Calculated properties

a-In–Ga–Zn–O with cation ratio In:Ga:Zn = 2:1:2, In atom (neighbours O at 2.13, 2.17, 2.18, 2.21, 2.21 and 2.24 Å; nearest metal Zn at 2.96 Å; 4.85 Å from the defect) at an O vacancy (charge +1; the missing O was bonded to 1 In and 3 Zn; nearest metals In at 2.2 Å, Zn at 2.2 Å, Zn at 2.3 Å, Zn at 2.5 Å and Zn at 3.7 Å) by LAK on r2SCAN geometries (remark: not checked against measurements; a learned potential made the glass; it may ionize in a larger cell; the isotropic part lacks core polarization; this form is never the stable one in HSE06) -> A_iso(¹¹⁵In) 101 MHz, smallest-magnitude principal value of the ¹¹⁵In hyperfine tensor 100 MHz, principal ¹¹⁵In hyperfine coupling constant of intermediate magnitude 101 MHz, largest-magnitude principal value of the ¹¹⁵In hyperfine tensor 102 MHz
amorphous ternary oxide containing indium and gallium in a mole ratio of 3 to 1, In atom (neighbours O at 2.10, 2.13, 2.14, 2.27, 2.28 and 2.29 Å; nearest metal In at 3.12 Å; 4.3 Å from the defect) at an O vacancy (charge +1; the missing O was bonded to 1 In and 2 Ga; nearest metals Ga at 1.7 Å, Ga at 2.2 Å, In at 2.2 Å, In at 3.2 Å and Ga at 3.2 Å) by HSE06 on r2SCAN geometries (remark: not checked against measurements; a learned potential made the glass; this method's Ga and In couplings were 30 to 70% too small in two measured radicals; the isotropic part lacks core polarization; this form is never the stable one in HSE06) -> A_iso(¹¹⁵In) 99.0 MHz, smallest-magnitude principal value of the ¹¹⁵In hyperfine tensor 95.0 MHz, principal ¹¹⁵In hyperfine coupling constant of intermediate magnitude 96.0 MHz, largest-magnitude principal value of the ¹¹⁵In hyperfine tensor 108 MHz
amorphous ternary oxide containing indium and gallium in a mole ratio of 1 to 2, In atom (neighbours O at 2.03, 2.06, 2.08 and 2.14 Å; nearest metal Ga at 3.00 Å; 2.37 Å from the defect) at an O vacancy (charge +1; the missing O was bonded to 1 In and 2 Ga; nearest metals Ga at 1.5 Å, Ga at 1.9 Å, In at 2.4 Å, Ga at 3.5 Å and Ga at 3.5 Å) by HSE06 on r2SCAN geometries (remark: not checked against measurements; a learned potential made the glass; this method's Ga and In couplings were 30 to 70% too small in two measured radicals; the isotropic part lacks core polarization; this form is never the stable one in HSE06) -> A_iso(¹¹⁵In) 125 MHz, smallest-magnitude principal value of the ¹¹⁵In hyperfine tensor 114 MHz, principal ¹¹⁵In hyperfine coupling constant of intermediate magnitude 115 MHz, largest-magnitude principal value of the ¹¹⁵In hyperfine tensor 144 MHz
amorphous In-Ga-Zn oxide (In:Ga:Zn = 2:1:3), In atom (neighbours O at 2.11, 2.13, 2.16, 2.19 and 2.19 Å; nearest metal Zn at 2.93 Å; 2.36 Å from the defect) at an O vacancy (charge +1; the missing O was bonded to 2 In and 2 Zn; nearest metals In at 1.9 Å, Zn at 2.1 Å, In at 2.4 Å, Zn at 2.5 Å and Zn at 3.5 Å) by r²SCAN (remark: not checked against measurements; a learned potential made the glass; this method's Ga and In couplings were 30 to 70% too small in two measured radicals; the isotropic part lacks core polarization; this form is never the stable one in HSE06) -> A_iso(¹¹⁵In) 66.1 MHz, smallest-magnitude principal value of the ¹¹⁵In hyperfine tensor 59.2 MHz, principal ¹¹⁵In hyperfine coupling constant of intermediate magnitude 61.0 MHz, largest-magnitude principal value of the ¹¹⁵In hyperfine tensor 78.1 MHz
amorphous In-Ga oxide (In:Ga = 1:5), In atom (neighbours O at 2.06, 2.10, 2.18, 2.20, 2.28 and 2.41 Å; nearest metal Ga at 2.96 Å; 4.02 Å from the defect) at an O vacancy (charge +1; the missing O was bonded to 3 Ga; nearest metals Ga at 1.7 Å, Ga at 1.9 Å, Ga at 2.2 Å, Ga at 3.4 Å and Ga at 3.5 Å) by r²SCAN (remark: not checked against measurements; a learned potential made the glass; this method's Ga and In couplings were 30 to 70% too small in two measured radicals; the isotropic part lacks core polarization; this form is never the stable one in HSE06) -> A_iso(¹¹⁵In) 78.0 MHz, smallest-magnitude principal value of the ¹¹⁵In hyperfine tensor 75.1 MHz, principal ¹¹⁵In hyperfine coupling constant of intermediate magnitude 75.3 MHz, largest-magnitude principal value of the ¹¹⁵In hyperfine tensor 83.6 MHz
a-In–Ga–Zn–O with cation ratio In:Ga:Zn = 3:1:1, In atom (neighbours O at 2.08, 2.09, 2.24 and 2.37 Å; nearest metal Ga at 3.11 Å; 1.89 Å from the defect) with the most spin in its sphere at an O vacancy (charge +1; the missing O was bonded to 3 In and 1 Ga; nearest metals In at 1.9 Å, Ga at 2.0 Å, In at 2.7 Å, In at 2.7 Å and In at 3.6 Å) by HSE06 on r2SCAN geometries (remark: not checked against measurements; a learned potential made the glass; this method's Ga and In couplings were 30 to 70% too small in two measured radicals; the isotropic part lacks core polarization; this form is never the stable one in HSE06) -> A_iso(¹¹⁵In) 2550 MHz, smallest-magnitude principal value of the ¹¹⁵In hyperfine tensor 2470 MHz, principal ¹¹⁵In hyperfine coupling constant of intermediate magnitude 2476 MHz, largest-magnitude principal value of the ¹¹⁵In hyperfine tensor 2703 MHz
amorphous In-Zn oxide (In:Zn = 1:1), In atom (neighbours O at 2.11, 2.12, 2.17, 2.19 and 2.30 Å; nearest metal In at 3.17 Å; 7.27 Å from the defect) at an O vacancy holding one H (charge 0; as H on metal; the missing O was bonded to 2 In and 2 Zn; nearest metals In at 2.0 Å, Zn at 2.1 Å, In at 2.2 Å, Zn at 2.3 Å and Zn at 3.0 Å) by LAK on r2SCAN geometries (remark: not checked against measurements; a learned potential made the glass; it may ionize in a larger cell; the isotropic part lacks core polarization; this form is never the stable one in HSE06) -> A_iso(¹¹⁵In) 101 MHz, smallest-magnitude principal value of the ¹¹⁵In hyperfine tensor 98.0 MHz, principal ¹¹⁵In hyperfine coupling constant of intermediate magnitude 98.0 MHz, largest-magnitude principal value of the ¹¹⁵In hyperfine tensor 107 MHz
a-In–Ga–Zn–O with cation ratio In:Ga:Zn = 3:2:1, In atom (neighbours O at 2.14, 2.15, 2.15, 2.19, 2.25 and 2.27 Å; nearest metal Zn at 2.97 Å; 2.95 Å from the defect) at interstitial H (charge 0; as H on metal; nearest metals Zn at 1.7 Å, Ga at 2.5 Å, In at 2.8 Å, Ga at 2.9 Å and In at 2.9 Å) by HSE06 on r2SCAN geometries (remark: a learned potential made the glass; this method's Ga and In couplings were 30 to 70% too small in two measured radicals; the isotropic part lacks core polarization; this form is never the stable one in HSE06) -> A_iso(¹¹⁵In) -55.0 MHz, smallest-magnitude principal value of the ¹¹⁵In hyperfine tensor -54.0 MHz, principal ¹¹⁵In hyperfine coupling constant of intermediate magnitude -54.5 MHz, largest-magnitude principal value of the ¹¹⁵In hyperfine tensor -56.7 MHz
amorphous InGaZnO4 of low density (5.53 g/cm³), In atom (neighbours O at 2.03, 2.09, 2.21 and 2.22 Å; nearest metal In at 3.04 Å; 2.26 Å from the defect) at an O vacancy (charge +1; the missing O was bonded to 4 In; nearest metals In at 2.2 Å, In at 2.3 Å, In at 2.5 Å, In at 2.5 Å and Ga at 3.5 Å) by HSE06 on r2SCAN geometries (remark: not checked against measurements; a learned potential made the glass; this method's Ga and In couplings were 30 to 70% too small in two measured radicals; the isotropic part lacks core polarization; this form is never the stable one in HSE06) -> A_iso(¹¹⁵In) 1635 MHz, smallest-magnitude principal value of the ¹¹⁵In hyperfine tensor 1583 MHz, principal ¹¹⁵In hyperfine coupling constant of intermediate magnitude 1588 MHz, largest-magnitude principal value of the ¹¹⁵In hyperfine tensor 1735 MHz
amorphous In-Ga-Zn oxide (In:Ga:Zn = 1:2:1), In atom (neighbours O at 2.05, 2.24, 2.26, 2.29 and 2.57 Å; nearest metal Ga at 2.90 Å; 1.96 Å from the defect) with the most spin in its sphere at an O vacancy (charge +1; the missing O was bonded to 3 In; nearest metals In at 2.0 Å, In at 2.2 Å, In at 2.8 Å, Ga at 3.3 Å and Ga at 3.9 Å) by HSE06 on r2SCAN geometries (remark: not checked against measurements; a learned potential made the glass; this method's Ga and In couplings were 30 to 70% too small in two measured radicals; the isotropic part lacks core polarization; this form is never the stable one in HSE06) -> A_iso(¹¹⁵In) 3122 MHz, smallest-magnitude principal value of the ¹¹⁵In hyperfine tensor 3052 MHz, principal ¹¹⁵In hyperfine coupling constant of intermediate magnitude 3059 MHz, largest-magnitude principal value of the ¹¹⁵In hyperfine tensor 3257 MHz
amorphous ternary oxide containing indium and gallium in a mole ratio of 1 to 1, In atom (neighbours O at 2.07, 2.14, 2.19, 2.23, 2.25 and 2.51 Å; nearest metal Ga at 2.98 Å; 4.07 Å from the defect) at an O vacancy (charge +1; the missing O was bonded to 1 In and 2 Ga; nearest metals Ga at 1.7 Å, Ga at 2.0 Å, In at 2.3 Å, In at 3.5 Å and In at 3.5 Å) by LAK on r2SCAN geometries (remark: not checked against measurements; a learned potential made the glass; the isotropic part lacks core polarization; this form is never the stable one in HSE06) -> A_iso(¹¹⁵In) 100 MHz, smallest-magnitude principal value of the ¹¹⁵In hyperfine tensor 97.0 MHz, principal ¹¹⁵In hyperfine coupling constant of intermediate magnitude 97.0 MHz, largest-magnitude principal value of the ¹¹⁵In hyperfine tensor 107 MHz
a-In–Ga–Zn–O with cation ratio In:Ga:Zn = 4:1:1, In atom (neighbours O at 2.10, 2.12, 2.12, 2.26 and 2.32 Å; nearest metal In at 3.17 Å; 2.23 Å from the defect) with the most spin in its sphere at an O vacancy (charge +1; the missing O was bonded to 4 In; nearest metals In at 2.2 Å, In at 2.2 Å, In at 2.3 Å, In at 2.7 Å and In at 3.8 Å) by HSE06 on r2SCAN geometries (remark: not checked against measurements; a learned potential made the glass; it may ionize in a larger cell; this method's Ga and In couplings were 30 to 70% too small in two measured radicals; the isotropic part lacks core polarization; this form is never the stable one in HSE06) -> A_iso(¹¹⁵In) 1710 MHz, smallest-magnitude principal value of the ¹¹⁵In hyperfine tensor 1670 MHz, principal ¹¹⁵In hyperfine coupling constant of intermediate magnitude 1674 MHz, largest-magnitude principal value of the ¹¹⁵In hyperfine tensor 1787 MHz
a-In–Ga–Zn–O with cation ratio In:Ga:Zn = 1:1:2, In atom (neighbours O at 2.07, 2.08, 2.11 and 2.12 Å; nearest metal Zn at 2.91 Å; 4.34 Å from the defect) at an O vacancy holding one H (charge 0; as H on metal; the missing O was bonded to 1 In, 1 Ga and 2 Zn; nearest metals In at 2.0 Å, In at 2.0 Å, Zn at 2.1 Å, Ga at 2.6 Å and Zn at 3.3 Å) by HSE06 on r2SCAN geometries (remark: not checked against measurements; a learned potential made the glass; it may ionize in a larger cell; this method's Ga and In couplings were 30 to 70% too small in two measured radicals; the isotropic part lacks core polarization; this form is never the stable one in HSE06) -> A_iso(¹¹⁵In) 147 MHz, smallest-magnitude principal value of the ¹¹⁵In hyperfine tensor 145 MHz, principal ¹¹⁵In hyperfine coupling constant of intermediate magnitude 146 MHz, largest-magnitude principal value of the ¹¹⁵In hyperfine tensor 150 MHz
a-In–Ga–Zn–O with cation ratio In:Ga:Zn = 2:3:1, In atom (neighbours O at 2.09, 2.14, 2.17, 2.19 and 2.21 Å; nearest metal Ga at 3.12 Å; 2.58 Å from the defect) at an O vacancy (charge +1; the missing O was bonded to 1 In and 2 Ga; nearest metals Ga at 1.9 Å, In at 2.6 Å, Ga at 2.8 Å, In at 3.2 Å and Ga at 3.5 Å) by HSE06 on r2SCAN geometries (remark: not checked against measurements; a learned potential made the glass; it may ionize in a larger cell; this method's Ga and In couplings were 30 to 70% too small in two measured radicals; the isotropic part lacks core polarization; this form is never the stable one in HSE06) -> A_iso(¹¹⁵In) 350 MHz, smallest-magnitude principal value of the ¹¹⁵In hyperfine tensor 339 MHz, principal ¹¹⁵In hyperfine coupling constant of intermediate magnitude 340 MHz, largest-magnitude principal value of the ¹¹⁵In hyperfine tensor 370 MHz
amorphous In-Ga-Zn oxide (In:Ga:Zn = 1:4:1), In atom (neighbours O at 2.05, 2.11, 2.12, 2.15 and 2.28 Å; nearest metal Ga at 3.01 Å; 2.59 Å from the defect) at an O vacancy (charge +1; the missing O was bonded to 3 In and 1 Ga; nearest metals Ga at 1.9 Å, In at 2.3 Å, In at 2.6 Å, In at 2.6 Å and Ga at 3.2 Å) by LAK on r2SCAN geometries (remark: not checked against measurements; a learned potential made the glass; the isotropic part lacks core polarization; this form is never the stable one in HSE06) -> A_iso(¹¹⁵In) 90.0 MHz, smallest-magnitude principal value of the ¹¹⁵In hyperfine tensor 85.0 MHz, principal ¹¹⁵In hyperfine coupling constant of intermediate magnitude 88.0 MHz, largest-magnitude principal value of the ¹¹⁵In hyperfine tensor 98.0 MHz
a-In–Ga–Zn–O with cation ratio In:Ga:Zn = 1:3:6, In atom (neighbours O at 2.04, 2.06, 2.07 and 2.10 Å; H at 2.30 Å; nearest metal Zn at 3.21 Å; 2.3 Å from the defect) at interstitial H (charge 0; as H on metal; nearest metals Zn at 1.7 Å, In at 2.3 Å, Zn at 2.5 Å, Ga at 2.6 Å and Ga at 3.2 Å) by r²SCAN (remark: a learned potential made the glass; the structure isn't a minimum in HSE06; this method's Ga and In couplings were 30 to 70% too small in two measured radicals; the isotropic part lacks core polarization; this form is never the stable one in HSE06) -> A_iso(¹¹⁵In) -180 MHz, smallest-magnitude principal value of the ¹¹⁵In hyperfine tensor -175 MHz, principal ¹¹⁵In hyperfine coupling constant of intermediate magnitude -179 MHz, largest-magnitude principal value of the ¹¹⁵In hyperfine tensor -185 MHz